formula & space group & system & method & remark & electron affinity χ [eV] \\
\hline
Fe$_{2}$Ga$_{2}$S$_{5}$ & P$\bar{3}$m1, trigonal & atomically thin sheet, 1 layer & HSE06 hybrid DFT & not the ground state & 3.24 \\
InAlBP3 & Imm2 & (010) surface, 3.7 Å film & DFT (PBEsol) & - & 3.97 \\
YAgS2 & C2/m & (110) surface, 11.5 Å film & HSE06 hybrid DFT & - & 2.76 \\
InGa$_{2}$As$_{2}$Sb(1 0 0) surface & Imm2, orthorhombic & 4.2 Å film & HSE06 hybrid DFT & - & 3.52 \\
Ti$_{2}$Sn$_{3}$S$_{4}$Se$_{6}$ & Cm, monoclinic & atomically thin sheet, 2 layers & rev-vdW-DF2 & doubtful & 5.71 \\
In4P3As & - & (11-20) film, about 10 Å thick ({110} on the underlying cubic axes) & BEEF-vdW & - & 4.32 \\
PtSe(1 0 1) surface & P4$_{2}$/m, tetragonal & 9.6 Å film & SCAN & - & 5.06 \\
Li3LaAs2 & P-3m1 & (10-10) surface, 14.9 Å film & HSE12s & - & 3.46 \\